Crystal, Symmetry, Functional, Result
C11H9N3O2S, P21, r2SCAN+rVV10, modulus of rigidity (G) 6.5 GPa; Young modulus 16.6 GPa; Poisson ratio 0.28; calculated density 1.49 g cm⁻³; modulus of hydrostatic compression 11.6 GPa; elastic anisotropy index Aᵁ 2.6
Mg2PtZn, Cmcm, r2SCAN, modulus of rigidity (G) 37.7 GPa; Young modulus 98.4 GPa; Poisson ratio 0.31; calculated density 7.58 g cm⁻³; modulus of hydrostatic compression 83.7 GPa; elastic anisotropy index Aᵁ 0.64
ScPd3Si2, C2/m, r2SCAN, ΔHf -0.8 eV per atom
Cs3K2HgF9, P-3m1, r2SCAN, cell volume per atom 22 Å³ per atom
Li2AlH5, Cmcm, r2SCAN shifted to the HSE06 gap, zero-frequency electronic refractive index 1.78; electronic part of the relative permittivity (εel) 3.17; n at 589 nm 1.82; Δn (long-wavelength limit) 0.046; birefringence Δn at 589 nm 0.053; Abbe value 26
Mg2CrSbO6, P21/m, r2SCAN+U, Sb–O nearest-neighbor distance 1.95 angstrom; Cr–O nearest-neighbor distance 1.99 angstrom; Mg–O nearest-neighbor distance 1.99 angstrom
Rb2PaPo3, C2/m, r2SCAN+rVV10, "electron DOS mass mde 14 m_0; effective density of states for electrons at T = 300 K 1.4e+21 per cm³; energy separation to the next conduction band of the same spin 0.01 eV; m*_DOS,h 27 m_0; Nv at 300 K 3.5e+21 per cm³; VB1–VB2 splitting in the spin channel of the VBM 0.88 eV"
La2InSe, Cmcm, r2SCAN+rVV10, absorptive part of the interband relative permittivity at 0.5 eV 42; absorptive part of the interband relative permittivity at 0.75 eV 32; absorptive part of the interband relative permittivity at 1 eV 25; absorptive part of the interband relative permittivity at 1.25 eV 17; absorptive part of the interband relative permittivity at 1.5 eV 11; absorptive part of the interband relative permittivity at 2 eV 10